Relaxed structures from a DFT study of the etch step (*N)2(*NH)Si(CF3) + HCl(g) → (*N)2(*NH)SiCl + CHF3(g) (HCl replacing CF3) on β-Si3N4(0001) with 6.0 NH2 and 6.0 NH per nm²

They can include metastable forms, forms that only their symmetry keeps from distorting, and reference structures, such as a clean host or a free molecule. Many lattices were held, and may come from another functional. Learned potentials proposed many of the starting structures, and made any amorphous part.

A slab (1 C, 1 Cl, 3 F, 44 H, 68 N and 45 Si atoms), relaxed in r2SCAN+rVV10 with the first 60 atoms held:
162
Lattice="13.1581 0 0 -6.5791 11.3953 0 0 0 25" pbc="T T F"
H 10.907 0.976 6
H 6.859 1.361 6
H 1.971 1.461 6
H 4.328 4.775 6
H 0.28 5.159 6
H 8.55 5.26 6
H -2.251 8.573 6
H 6.859 8.958 6
H 1.971 9.058 6
H 4.546 1.866 6.36
H -0.657 2.727 6.36
H 9.269 3.005 6.359
H -2.033 5.664 6.36
H 5.922 6.525 6.36
H 2.689 6.803 6.359
H 4.546 9.463 6.36
H -0.657 10.323 6.36
H -3.89 10.602 6.359
N 8.772 0 7.197
Si 10.487 0.212 7.197
Si 7.731 1.379 7.197
Si 1.52 2.207 7.197
N -0.203 2.392 7.197
N 4.609 2.426 7.197
N 8.752 2.779 7.197
N 2.193 3.798 7.197
Si 3.908 4.011 7.197
Si 1.152 5.177 7.197
Si 8.099 6.006 7.197
N -1.97 6.225 7.197
N 6.376 6.191 7.197
N 2.173 6.577 7.197
N -4.386 7.597 7.197
Si -2.672 7.809 7.197
Si 7.731 8.975 7.197
Si 1.52 9.804 7.197
N -0.203 9.989 7.197
N 4.609 10.023 7.197
N -4.406 10.375 7.197
N 4.386 0 8.649
N 10.985 1.02 8.649
N 1.97 1.372 8.649
N 6.783 1.406 8.649
Si 5.059 1.591 8.649
Si -1.152 2.42 8.649
Si 9.251 3.586 8.649
N -2.193 3.799 8.649
N 4.406 4.818 8.649
N 0.203 5.205 8.649
N 8.549 5.171 8.649
Si -1.52 5.389 8.649
Si 5.427 6.218 8.649
Si 2.672 7.384 8.649
N 4.386 7.597 8.649
N -2.173 8.617 8.649
N 1.97 8.969 8.649
N 6.782 9.003 8.649
Si 5.059 9.188 8.649
Si -1.152 10.017 8.649
Si -3.908 11.183 8.649
N 8.773 -0.001 10.115
Si 10.493 0.2 10.109
Si 7.742 1.389 10.101
Si 1.505 2.208 10.096
N -0.219 2.392 10.107
N 4.615 2.409 10.099
N 8.757 2.796 10.099
N 2.192 3.798 10.128
Si 3.917 3.996 10.1
Si 1.164 5.189 10.083
Si 8.09 6.008 10.107
N -1.956 6.214 10.097
N 6.362 6.183 10.089
N 2.178 6.59 10.094
N -4.382 7.598 10.114
Si -2.666 7.8 10.103
Si 7.741 8.984 10.1
Si 1.504 9.809 10.099
N -0.221 9.988 10.095
N 4.621 10.012 10.09
N -4.398 10.393 10.096
N 0.215 5.211 11.545
Si 5.412 6.208 11.542
Si 2.676 7.42 11.542
N 6.805 9.005 11.547
Si 5.089 9.181 11.545
N 10.98 0.995 11.568
N 1.968 1.383 11.558
N 6.804 1.412 11.556
Si 5.088 1.575 11.552
Si -1.184 2.397 11.563
Si 9.236 3.616 11.561
N 10.96 3.799 11.633
N 4.401 4.8 11.554
N 8.536 5.193 11.568
Si -1.518 5.38 11.552
N 4.386 7.597 11.621
N -2.163 8.589 11.561
N 1.943 8.973 11.551
Si -1.158 9.994 11.563
Si -3.907 11.188 11.562
N -2.188 11.388 11.652
N -0.168 2.436 12.948
N 4.578 2.451 12.931
N 8.749 2.739 12.94
Si 1.213 5.153 12.923
N 6.392 6.217 12.925
N 2.194 6.531 12.932
N -0.153 9.994 12.946
N 4.585 10.035 12.918
N -4.432 10.347 12.946
Si 7.741 1.368 13.022
Si 1.51 2.22 12.987
Si 3.929 4.02 13.024
N -1.979 6.246 12.958
Si -2.684 7.818 13.03
Si 7.722 8.959 13.025
Si 1.548 9.812 13.022
N 8.771 0.004 13.133
Si 10.486 0.195 13.054
Si 8.081 6.017 13.051
N -4.379 7.595 13.145
N 2.206 3.79 13.165
H 2.966 6.47 13.6
H 6.055 6.891 13.615
H 4.262 9.405 13.649
H -0.503 10.656 13.639
H 4.449 1.841 13.73
H 9.331 2.956 13.747
H -2.272 5.6 13.695
H -3.724 10.348 13.679
H -0.678 2.697 13.793
N 6.763 1.303 14.448
N 4.322 4.904 14.449
H -0.25 6.266 14.401
N -2.249 8.701 14.438
N 6.727 8.835 14.424
N 2.126 9.02 14.431
N 0.259 5.378 14.472
N 11.003 0.777 14.565
H 7.915 4.33 14.635
H 5.288 5.171 14.593
N 8.329 5.251 14.553
H -1.289 8.961 14.607
H 11.996 0.738 14.75
C 1.849 1.423 14.744
H 6.23 2.126 14.699
H 1.867 8.079 14.672
H 6.144 9.62 14.679
H -0.5 4.68 14.769
F 3.087 0.901 14.994
H 10.64 1.621 14.993
H 9.231 5.215 15.015
F 0.963 0.477 15.126
H 7.201 8.457 15.235
H 2.329 9.598 15.234
H 7.268 0.963 15.258
H 3.915 4.529 15.298
H 0.915 5.422 15.252
H -2.748 8.475 15.287
Cl -2.047 3.858 15.511
F 1.702 2.433 15.66

A slab (1 C, 3 F, 43 H, 68 N and 45 Si atoms), relaxed in r2SCAN+rVV10 with the first 60 atoms held:
160
Lattice="13.1581 0 0 -6.5791 11.3953 0 0 0 25" pbc="T T F"
H 10.907 0.976 6
H 6.859 1.361 6
H 1.971 1.461 6
H 4.328 4.775 6
H 0.28 5.159 6
H 8.55 5.26 6
H -2.251 8.573 6
H 6.859 8.958 6
H 1.971 9.058 6
H 4.546 1.866 6.36
H -0.657 2.727 6.36
H 9.269 3.005 6.359
H -2.033 5.664 6.36
H 5.922 6.525 6.36
H 2.689 6.803 6.359
H 4.546 9.463 6.36
H -0.657 10.323 6.36
H -3.89 10.602 6.359
N 8.772 0 7.197
Si 10.487 0.212 7.197
Si 7.731 1.379 7.197
Si 1.52 2.207 7.197
N -0.203 2.392 7.197
N 4.609 2.426 7.197
N 8.752 2.779 7.197
N 2.193 3.798 7.197
Si 3.908 4.011 7.197
Si 1.152 5.177 7.197
Si 8.099 6.006 7.197
N -1.97 6.225 7.197
N 6.376 6.191 7.197
N 2.173 6.577 7.197
N -4.386 7.597 7.197
Si -2.672 7.809 7.197
Si 7.731 8.975 7.197
Si 1.52 9.804 7.197
N -0.203 9.989 7.197
N 4.609 10.023 7.197
N -4.406 10.375 7.197
N 4.386 0 8.649
N 10.985 1.02 8.649
N 1.97 1.372 8.649
N 6.783 1.406 8.649
Si 5.059 1.591 8.649
Si -1.152 2.42 8.649
Si 9.251 3.586 8.649
N -2.193 3.799 8.649
N 4.406 4.818 8.649
N 0.203 5.205 8.649
N 8.549 5.171 8.649
Si -1.52 5.389 8.649
Si 5.427 6.218 8.649
Si 2.672 7.384 8.649
N 4.386 7.597 8.649
N -2.173 8.617 8.649
N 1.97 8.969 8.649
N 6.782 9.003 8.649
Si 5.059 9.188 8.649
Si -1.152 10.017 8.649
Si -3.908 11.183 8.649
N 8.772 -0.001 10.128
Si 10.493 0.199 10.102
Si 7.74 1.39 10.101
Si 1.506 2.212 10.093
N -0.219 2.388 10.098
N 4.614 2.414 10.095
N 8.759 2.794 10.095
N 2.192 3.8 10.125
Si 3.913 4.002 10.1
Si 1.158 5.192 10.101
Si 8.085 6.007 10.102
N -1.962 6.211 10.094
N 6.36 6.189 10.095
N 2.181 6.591 10.095
N -4.386 7.597 10.127
Si -2.666 7.797 10.102
Si 7.737 8.985 10.102
Si 1.506 9.804 10.102
N -0.218 9.989 10.093
N 4.618 10.01 10.094
N -4.399 10.389 10.094
Si 5.078 1.583 11.549
N 10.985 1.002 11.557
N 1.961 1.374 11.55
N 6.796 1.415 11.553
Si -1.172 2.406 11.556
Si 9.244 3.606 11.556
N -2.194 3.8 11.649
N 4.408 4.803 11.554
N 0.215 5.217 11.554
N 8.533 5.18 11.556
Si -1.505 5.389 11.558
Si 5.417 6.208 11.558
Si 2.668 7.402 11.557
N 4.387 7.598 11.649
N -2.171 8.601 11.553
N 1.952 8.974 11.556
N 6.796 9.017 11.555
Si 5.077 9.186 11.558
Si -1.163 10.001 11.554
Si -3.907 11.189 11.555
N -2.191 11.393 11.644
N -0.168 2.41 12.946
N 4.563 2.457 12.924
N 8.748 2.73 12.937
N 6.42 6.214 12.942
N -2.011 6.259 12.937
N 2.169 6.526 12.938
N -0.158 10.012 12.935
N 4.565 10.054 12.937
N -4.42 10.347 12.943
Si 10.473 0.227 13.024
Si 7.724 1.365 13.016
Si 1.521 2.233 12.971
Si 3.9 4.028 13.017
Si 1.14 5.166 13.019
Si 8.118 6.016 13.019
Si -2.682 7.83 13.022
Si 7.72 8.974 13.024
Si 1.536 9.805 13.02
N 2.195 3.797 13.148
N 8.767 0 13.179
N -4.387 7.608 13.174
H 9.505 2.685 13.621
H -0.504 3.094 13.627
H -2.417 5.628 13.629
H 2.918 6.487 13.63
H 6.086 6.902 13.62
H 4.172 9.42 13.633
H -0.52 10.662 13.632
H 4.412 1.843 13.716
H -3.701 10.341 13.665
N 10.895 1.132 14.433
N 6.732 1.314 14.435
N 4.322 4.905 14.436
N 0.152 5.062 14.424
N 8.686 5.188 14.425
N -2.242 8.726 14.428
N 6.714 8.876 14.425
N 2.094 8.976 14.428
H 11.877 1.281 14.623
H 8.381 4.235 14.565
H 5.294 5.138 14.586
H -0.505 5.803 14.619
H 1.78 8.027 14.577
H -1.263 8.903 14.598
H 6.094 9.661 14.579
C 1.842 1.411 14.728
H 6.189 2.137 14.658
F 3.068 0.869 14.995
F 0.933 0.479 15.099
H 10.413 0.831 15.27
H 7.219 0.983 15.259
H 3.866 4.597 15.285
H 0.61 4.718 15.257
H 8.634 5.725 15.281
H -2.727 8.464 15.275
H 7.238 8.681 15.27
H 2.063 9.517 15.283
F 1.7 2.415 15.659

A slab (1 C, 1 Cl, 3 F, 44 H, 68 N and 45 Si atoms), relaxed in r2SCAN+rVV10 with the first 60 atoms held:
162
Lattice="13.1581 0 0 -6.5791 11.3953 0 0 0 25" pbc="T T F"
H 10.907 0.976 6
H 6.859 1.361 6
H 1.971 1.461 6
H 4.328 4.775 6
H 0.28 5.159 6
H 8.55 5.26 6
H -2.251 8.573 6
H 6.859 8.958 6
H 1.971 9.058 6
H 4.546 1.866 6.36
H -0.657 2.727 6.36
H 9.269 3.005 6.359
H -2.033 5.664 6.36
H 5.922 6.525 6.36
H 2.689 6.803 6.359
H 4.546 9.463 6.36
H -0.657 10.323 6.36
H -3.89 10.602 6.359
N 8.772 0 7.197
Si 10.487 0.212 7.197
Si 7.731 1.379 7.197
Si 1.52 2.207 7.197
N -0.203 2.392 7.197
N 4.609 2.426 7.197
N 8.752 2.779 7.197
N 2.193 3.798 7.197
Si 3.908 4.011 7.197
Si 1.152 5.177 7.197
Si 8.099 6.006 7.197
N -1.97 6.225 7.197
N 6.376 6.191 7.197
N 2.173 6.577 7.197
N -4.386 7.597 7.197
Si -2.672 7.809 7.197
Si 7.731 8.975 7.197
Si 1.52 9.804 7.197
N -0.203 9.989 7.197
N 4.609 10.023 7.197
N -4.406 10.375 7.197
N 4.386 0 8.649
N 10.985 1.02 8.649
N 1.97 1.372 8.649
N 6.783 1.406 8.649
Si 5.059 1.591 8.649
Si -1.152 2.42 8.649
Si 9.251 3.586 8.649
N -2.193 3.799 8.649
N 4.406 4.818 8.649
N 0.203 5.205 8.649
N 8.549 5.171 8.649
Si -1.52 5.389 8.649
Si 5.427 6.218 8.649
Si 2.672 7.384 8.649
N 4.386 7.597 8.649
N -2.173 8.617 8.649
N 1.97 8.969 8.649
N 6.782 9.003 8.649
Si 5.059 9.188 8.649
Si -1.152 10.017 8.649
Si -3.908 11.183 8.649
N 8.777 0.001 10.117
Si 10.493 0.202 10.103
Si 7.743 1.39 10.1
Si 1.504 2.216 10.092
N -0.221 2.388 10.099
N 4.616 2.414 10.091
N 8.76 2.798 10.098
N 2.192 3.8 10.118
Si 3.914 4.002 10.107
Si 1.159 5.192 10.103
Si 8.082 6.003 10.105
N -1.961 6.206 10.098
N 6.359 6.193 10.101
N 2.178 6.594 10.099
N -4.386 7.596 10.133
Si -2.662 7.791 10.102
Si 7.742 8.983 10.085
Si 1.511 9.805 10.107
N -0.215 9.98 10.088
N 4.623 10.013 10.096
N -4.404 10.388 10.09
N 1.955 1.374 11.548
Si 5.088 1.575 11.537
N 6.797 9.02 11.548
Si 5.065 9.177 11.55
Si -1.166 9.998 11.539
Si -3.895 11.206 11.535
N 10.997 0.988 11.564
N 6.804 1.408 11.55
Si -1.167 2.4 11.564
Si 9.243 3.606 11.564
N 4.404 4.795 11.564
N 0.223 5.218 11.56
N 8.534 5.187 11.567
Si -1.496 5.381 11.562
Si 5.402 6.201 11.56
Si 2.658 7.412 11.561
N 4.38 7.599 11.627
N -2.174 8.592 11.557
N 1.953 8.988 11.567
N -2.188 11.389 11.609
N 10.966 3.794 11.655
N 4.558 2.425 12.903
N 8.742 2.727 12.942
N -2.009 6.247 12.944
N 6.419 6.256 12.932
N 2.176 6.537 12.943
Si 7.796 8.965 12.933
N -0.185 10.016 12.921
N -4.379 10.344 12.927
Si 10.469 0.217 13.029
Si 7.726 1.352 13.023
Si 1.538 2.246 12.972
N -0.157 2.411 12.951
Si 3.919 3.996 13.048
Si 1.157 5.175 13.029
Si 8.101 6.008 13.035
Si -2.656 7.82 13.033
N 4.586 10.038 12.956
N 2.204 3.809 13.13
Si 1.501 9.805 13.052
N 2.195 11.382 13.148
N -4.38 7.602 13.2
H 9.495 2.68 13.631
H -0.488 3.102 13.628
H -2.401 5.617 13.644
H -3.631 10.309 13.622
H -0.552 10.648 13.63
H 4.51 1.849 13.734
H 2.769 6.744 13.745
H 4.285 9.385 13.684
H 5.912 6.555 13.768
H 6.216 10.057 14.261
N 10.894 1.108 14.438
N 6.747 1.275 14.441
N 0.177 5.065 14.438
N 8.644 5.187 14.445
N -2.24 8.722 14.441
N 6.817 9.243 14.449
N 4.477 4.566 14.548
H 11.865 1.318 14.619
H 8.368 4.221 14.564
H 5.48 4.668 14.635
H -0.473 5.808 14.648
H 1.335 8.118 14.639
H -1.267 8.942 14.604
N 1.749 9.039 14.555
C 1.869 1.428 14.727
H 6.235 2.086 14.76
H 6.136 8.51 14.809
F 3.076 0.857 14.988
H 4.053 5.35 15.031
H 2.651 9.005 15.02
F 0.937 0.489 15.09
H 7.172 0.789 15.22
H 7.447 9.491 15.21
H 10.417 0.818 15.282
H 0.654 4.731 15.266
H 8.55 5.705 15.31
H -2.684 8.401 15.292
Cl 4.557 7.64 15.525
F 1.723 2.413 15.655

A slab (1 C, 1 Cl, 3 F, 44 H, 68 N and 45 Si atoms), relaxed in r2SCAN+rVV10 with the first 60 atoms held:
162
Lattice="13.1581 0 0 -6.5791 11.3953 0 0 0 25" pbc="T T F"
H 10.907 0.976 6
H 6.859 1.361 6
H 1.971 1.461 6
H 4.328 4.775 6
H 0.28 5.159 6
H 8.55 5.26 6
H -2.251 8.573 6
H 6.859 8.958 6
H 1.971 9.058 6
H 4.546 1.866 6.36
H -0.657 2.727 6.36
H 9.269 3.005 6.359
H -2.033 5.664 6.36
H 5.922 6.525 6.36
H 2.689 6.803 6.359
H 4.546 9.463 6.36
H -0.657 10.323 6.36
H -3.89 10.602 6.359
N 8.772 0 7.197
Si 10.487 0.212 7.197
Si 7.731 1.379 7.197
Si 1.52 2.207 7.197
N -0.203 2.392 7.197
N 4.609 2.426 7.197
N 8.752 2.779 7.197
N 2.193 3.798 7.197
Si 3.908 4.011 7.197
Si 1.152 5.177 7.197
Si 8.099 6.006 7.197
N -1.97 6.225 7.197
N 6.376 6.191 7.197
N 2.173 6.577 7.197
N -4.386 7.597 7.197
Si -2.672 7.809 7.197
Si 7.731 8.975 7.197
Si 1.52 9.804 7.197
N -0.203 9.989 7.197
N 4.609 10.023 7.197
N -4.406 10.375 7.197
N 4.386 0 8.649
N 10.985 1.02 8.649
N 1.97 1.372 8.649
N 6.783 1.406 8.649
Si 5.059 1.591 8.649
Si -1.152 2.42 8.649
Si 9.251 3.586 8.649
N -2.193 3.799 8.649
N 4.406 4.818 8.649
N 0.203 5.205 8.649
N 8.549 5.171 8.649
Si -1.52 5.389 8.649
Si 5.427 6.218 8.649
Si 2.672 7.384 8.649
N 4.386 7.597 8.649
N -2.173 8.617 8.649
N 1.97 8.969 8.649
N 6.782 9.003 8.649
Si 5.059 9.188 8.649
Si -1.152 10.017 8.649
Si -3.908 11.183 8.649
Si 10.494 0.2 10.102
Si 7.742 1.389 10.101
Si 1.507 2.213 10.092
N -0.218 2.383 10.098
N 4.617 2.415 10.097
N 8.763 2.791 10.092
N 2.192 3.799 10.119
Si 3.914 4.003 10.106
Si 1.157 5.189 10.101
Si 8.087 6.005 10.104
N -1.962 6.21 10.095
N 6.36 6.196 10.101
N 2.178 6.591 10.092
N -4.386 7.6 10.128
Si -2.662 7.795 10.104
Si 7.739 8.985 10.091
Si 1.507 9.805 10.101
N -0.217 9.987 10.093
N 4.617 10.008 10.095
N -4.4 10.389 10.094
N 2.196 11.394 10.127
N 1.964 1.373 11.547
Si -3.894 11.199 11.546
N 4.396 0 11.637
N 11.002 0.984 11.563
N 6.803 1.409 11.555
Si 5.087 1.588 11.553
Si -1.165 2.399 11.561
Si 9.249 3.604 11.553
N -2.188 3.791 11.645
N 4.402 4.805 11.56
N 0.215 5.216 11.551
N 8.548 5.182 11.551
Si -1.504 5.382 11.56
Si 5.416 6.204 11.567
Si 2.659 7.396 11.556
N 4.379 7.593 11.642
N -2.167 8.598 11.557
N 1.951 8.974 11.555
N 6.79 9.027 11.553
Si 5.061 9.175 11.551
Si -1.16 10 11.554
N -0.158 2.403 12.948
N 4.574 2.462 12.925
N 8.764 2.715 12.925
N -2.005 6.247 12.943
N 6.434 6.224 12.929
N 2.161 6.53 12.94
N -0.166 10.008 12.942
N -4.392 10.346 12.937
Si 10.474 0.221 13.03
Si 7.732 1.361 13.019
Si 1.534 2.241 12.966
Si 3.91 4.031 13.038
Si 1.139 5.164 13.019
Si 8.124 5.992 13.033
Si -2.663 7.818 13.029
Si 7.786 8.958 12.951
Si 1.525 9.798 13.021
N 4.556 10.019 12.964
N 2.198 3.803 13.126
N -4.378 7.598 13.159
N 2.191 11.383 13.171
H 9.51 2.689 13.621
H -0.49 3.095 13.625
H -2.432 5.627 13.637
H 2.917 6.482 13.626
H 4.008 9.394 13.569
H -3.644 10.301 13.632
H -0.527 10.658 13.639
H 4.5 1.87 13.743
H 6.007 6.505 13.812
H 5.901 9.637 14.168
N 10.907 1.114 14.433
N 6.748 1.317 14.441
N 0.157 5.043 14.423
N 8.712 5.179 14.426
N -2.266 8.721 14.441
N 2.111 8.978 14.418
H 8.416 4.214 14.502
N 4.265 4.875 14.475
N 6.784 9.162 14.45
H 11.882 1.302 14.612
H -0.517 5.766 14.628
H 1.823 8.024 14.583
H -1.291 8.907 14.63
C 1.878 1.432 14.724
H 6.261 2.166 14.7
H 5.162 5.163 14.849
F 3.08 0.846 14.974
H 6.574 8.275 15.024
F 0.935 0.518 15.109
H 7.278 9.795 15.078
H 3.617 4.726 15.237
H 10.428 0.842 15.281
H 7.228 0.946 15.252
H 0.611 4.693 15.256
H 8.403 5.675 15.263
H -2.746 8.405 15.276
H 2.123 9.518 15.273
F 1.769 2.431 15.65
Cl 6.37 6.774 16.18

A slab (1 C, 3 F, 43 H, 68 N and 45 Si atoms), relaxed in r2SCAN+rVV10 with the first 60 atoms held:
160
Lattice="13.1581 0 0 -6.5791 11.3953 0 0 0 25" pbc="T T F"
H 10.907 0.976 6
H 6.859 1.361 6
H 1.971 1.461 6
H 4.328 4.775 6
H 0.28 5.159 6
H 8.55 5.26 6
H -2.251 8.573 6
H 6.859 8.958 6
H 1.971 9.058 6
H 4.546 1.866 6.36
H -0.657 2.727 6.36
H 9.269 3.005 6.359
H -2.033 5.664 6.36
H 5.922 6.525 6.36
H 2.689 6.803 6.359
H 4.546 9.463 6.36
H -0.657 10.323 6.36
H -3.89 10.602 6.359
N 8.772 0 7.197
Si 10.487 0.212 7.197
Si 7.731 1.379 7.197
Si 1.52 2.207 7.197
N -0.203 2.392 7.197
N 4.609 2.426 7.197
N 8.752 2.779 7.197
N 2.193 3.798 7.197
Si 3.908 4.011 7.197
Si 1.152 5.177 7.197
Si 8.099 6.006 7.197
N -1.97 6.225 7.197
N 6.376 6.191 7.197
N 2.173 6.577 7.197
N -4.386 7.597 7.197
Si -2.672 7.809 7.197
Si 7.731 8.975 7.197
Si 1.52 9.804 7.197
N -0.203 9.989 7.197
N 4.609 10.023 7.197
N -4.406 10.375 7.197
N 4.386 0 8.649
N 10.985 1.02 8.649
N 1.97 1.372 8.649
N 6.783 1.406 8.649
Si 5.059 1.591 8.649
Si -1.152 2.42 8.649
Si 9.251 3.586 8.649
N -2.193 3.799 8.649
N 4.406 4.818 8.649
N 0.203 5.205 8.649
N 8.549 5.171 8.649
Si -1.52 5.389 8.649
Si 5.427 6.218 8.649
Si 2.672 7.384 8.649
N 4.386 7.597 8.649
N -2.173 8.617 8.649
N 1.97 8.969 8.649
N 6.782 9.003 8.649
Si 5.059 9.188 8.649
Si -1.152 10.017 8.649
Si -3.908 11.183 8.649
N 8.773 -0.001 10.129
Si 10.493 0.199 10.101
Si 7.74 1.389 10.101
Si 1.506 2.212 10.093
N -0.219 2.388 10.098
N 4.614 2.414 10.095
N 8.759 2.793 10.095
N 2.192 3.8 10.126
Si 3.913 4.002 10.101
Si 1.158 5.192 10.101
Si 8.085 6.007 10.101
N -1.961 6.211 10.094
N 6.36 6.19 10.094
N 2.181 6.591 10.095
N -4.386 7.597 10.128
Si -2.666 7.797 10.102
Si 7.737 8.986 10.102
Si 1.506 9.804 10.102
N -0.218 9.989 10.093
N 4.618 10.01 10.094
N -4.4 10.389 10.094
Si 5.078 1.583 11.549
N 10.985 1.002 11.556
N 1.961 1.374 11.55
N 6.796 1.415 11.554
Si -1.172 2.406 11.556
Si 9.244 3.606 11.557
N -2.194 3.8 11.649
N 4.409 4.803 11.554
N 0.216 5.217 11.554
N 8.532 5.179 11.556
Si -1.504 5.389 11.558
Si 5.417 6.209 11.557
Si 2.667 7.402 11.557
N 4.386 7.598 11.647
N -2.17 8.602 11.553
N 1.95 8.973 11.556
N 6.795 9.018 11.555
Si 5.076 9.186 11.557
Si -1.162 10.002 11.554
Si -3.906 11.189 11.556
N -2.19 11.394 11.644
N -0.167 2.412 12.945
N 4.564 2.457 12.925
N 8.749 2.73 12.937
N 6.42 6.218 12.941
N -2.012 6.259 12.937
N 2.17 6.525 12.938
N -0.158 10.012 12.936
N 4.563 10.053 12.936
N -4.417 10.346 12.942
Si 10.473 0.227 13.023
Si 7.725 1.365 13.017
Si 1.522 2.234 12.97
Si 3.901 4.028 13.018
Si 1.14 5.166 13.02
Si 8.117 6.017 13.018
Si -2.682 7.83 13.021
Si 7.721 8.974 13.023
Si 1.536 9.804 13.02
N 2.196 3.798 13.15
N 8.766 0 13.179
N -4.387 7.608 13.173
H 9.506 2.683 13.621
H -0.503 3.097 13.625
H -2.42 5.628 13.628
H 2.919 6.488 13.63
H 6.088 6.911 13.616
H 4.168 9.419 13.632
H -0.517 10.667 13.63
H 4.411 1.843 13.716
H -3.696 10.335 13.663
N 10.896 1.134 14.43
N 6.731 1.314 14.436
N 4.327 4.906 14.435
N 0.152 5.062 14.424
N 8.682 5.187 14.424
N -2.245 8.726 14.428
N 6.713 8.879 14.423
N 2.095 8.975 14.427
H 11.879 1.286 14.612
H 8.371 4.234 14.558
H 5.298 5.149 14.575
H -0.509 5.801 14.616
H 1.779 8.027 14.576
H -1.265 8.909 14.595
H 6.089 9.663 14.566
C 1.841 1.412 14.727
H 6.187 2.138 14.656
F 3.069 0.874 14.997
F 0.935 0.476 15.097
H 10.42 0.833 15.27
H 7.22 0.989 15.26
H 3.88 4.599 15.289
H 0.606 4.718 15.259
H 8.619 5.722 15.28
H -2.723 8.45 15.276
H 7.238 8.696 15.27
H 2.068 9.515 15.282
F 1.693 2.414 15.66

A slab (1 C, 1 Cl, 3 F, 44 H, 68 N and 45 Si atoms), relaxed in r2SCAN+rVV10 with the first 60 atoms held:
162
Lattice="13.1581 0 0 -6.5791 11.3953 0 0 0 25" pbc="T T F"
H 10.907 0.976 6
H 6.859 1.361 6
H 1.971 1.461 6
H 4.328 4.775 6
H 0.28 5.159 6
H 8.55 5.26 6
H -2.251 8.573 6
H 6.859 8.958 6
H 1.971 9.058 6
H 4.546 1.866 6.36
H -0.657 2.727 6.36
H 9.269 3.005 6.359
H -2.033 5.664 6.36
H 5.922 6.525 6.36
H 2.689 6.803 6.359
H 4.546 9.463 6.36
H -0.657 10.323 6.36
H -3.89 10.602 6.359
N 8.772 0 7.197
Si 10.487 0.212 7.197
Si 7.731 1.379 7.197
Si 1.52 2.207 7.197
N -0.203 2.392 7.197
N 4.609 2.426 7.197
N 8.752 2.779 7.197
N 2.193 3.798 7.197
Si 3.908 4.011 7.197
Si 1.152 5.177 7.197
Si 8.099 6.006 7.197
N -1.97 6.225 7.197
N 6.376 6.191 7.197
N 2.173 6.577 7.197
N -4.386 7.597 7.197
Si -2.672 7.809 7.197
Si 7.731 8.975 7.197
Si 1.52 9.804 7.197
N -0.203 9.989 7.197
N 4.609 10.023 7.197
N -4.406 10.375 7.197
N 4.386 0 8.649
N 10.985 1.02 8.649
N 1.97 1.372 8.649
N 6.783 1.406 8.649
Si 5.059 1.591 8.649
Si -1.152 2.42 8.649
Si 9.251 3.586 8.649
N -2.193 3.799 8.649
N 4.406 4.818 8.649
N 0.203 5.205 8.649
N 8.549 5.171 8.649
Si -1.52 5.389 8.649
Si 5.427 6.218 8.649
Si 2.672 7.384 8.649
N 4.386 7.597 8.649
N -2.173 8.617 8.649
N 1.97 8.969 8.649
N 6.782 9.003 8.649
Si 5.059 9.188 8.649
Si -1.152 10.017 8.649
Si -3.908 11.183 8.649
N 8.776 0.002 10.118
Si 10.493 0.203 10.103
Si 7.743 1.39 10.1
Si 1.505 2.216 10.092
N -0.221 2.388 10.099
N 4.616 2.414 10.091
N 8.76 2.798 10.097
N 2.192 3.8 10.119
Si 3.914 4.002 10.107
Si 1.159 5.192 10.104
Si 8.082 6.002 10.105
N -1.961 6.206 10.098
N 6.359 6.193 10.101
N 2.179 6.594 10.099
N -4.386 7.596 10.133
Si -2.662 7.79 10.102
Si 7.742 8.983 10.085
Si 1.511 9.806 10.107
N -0.216 9.98 10.088
N 4.623 10.013 10.096
N -4.404 10.388 10.09
N 1.955 1.374 11.548
Si 5.087 1.576 11.537
N 6.797 9.02 11.548
Si -1.166 9.998 11.539
Si -3.895 11.206 11.535
N 10.997 0.989 11.564
N 6.803 1.409 11.551
Si -1.166 2.4 11.564
Si 9.244 3.605 11.563
N 4.405 4.795 11.565
N 0.224 5.218 11.561
N 8.534 5.186 11.566
Si -1.495 5.38 11.562
Si 5.402 6.202 11.56
Si 2.659 7.413 11.561
N 4.381 7.6 11.627
N -2.174 8.592 11.557
N 1.953 8.988 11.568
Si 5.064 9.178 11.55
N -2.188 11.389 11.609
N -2.191 3.794 11.655
N 4.556 2.425 12.902
N 8.745 2.726 12.941
N -2.01 6.245 12.943
N 6.418 6.256 12.933
N 2.177 6.537 12.943
Si 7.797 8.965 12.932
N -0.185 10.018 12.92
N -4.379 10.344 12.927
Si 10.47 0.216 13.03
Si 7.727 1.352 13.022
Si 1.539 2.247 12.973
N -0.156 2.411 12.951
Si 3.92 3.997 13.049
Si 1.158 5.176 13.03
Si 8.101 6.008 13.034
Si -2.656 7.819 13.032
N 4.587 10.038 12.956
N 2.205 3.81 13.133
Si 1.5 9.805 13.052
N 2.195 11.383 13.15
N -4.38 7.602 13.199
H 9.5 2.677 13.628
H -0.486 3.104 13.628
H -2.404 5.615 13.642
H -3.633 10.31 13.623
H -0.554 10.649 13.63
H 4.515 1.848 13.733
H 2.772 6.745 13.745
H 4.288 9.386 13.686
H 5.912 6.56 13.767
H 6.233 10.064 14.279
N 10.895 1.108 14.438
N 6.747 1.283 14.44
N 0.176 5.069 14.437
N 8.644 5.187 14.445
N -2.238 8.719 14.441
N 4.481 4.565 14.549
N 6.821 9.239 14.452
H 11.866 1.318 14.619
H 8.372 4.22 14.558
H 5.484 4.681 14.628
H -0.48 5.809 14.639
H 1.331 8.117 14.634
H -1.263 8.94 14.599
N 1.745 9.038 14.555
C 1.868 1.429 14.727
H 6.243 2.099 14.757
H 6.133 8.509 14.804
F 3.074 0.856 14.989
H 4.052 5.346 15.032
H 2.648 8.999 15.017
F 0.935 0.49 15.086
H 7.173 0.8 15.221
H 7.457 9.467 15.215
H 10.418 0.818 15.282
H 0.649 4.742 15.27
H 8.537 5.703 15.309
H -2.674 8.389 15.294
Cl 4.552 7.641 15.518
F 1.721 2.412 15.657
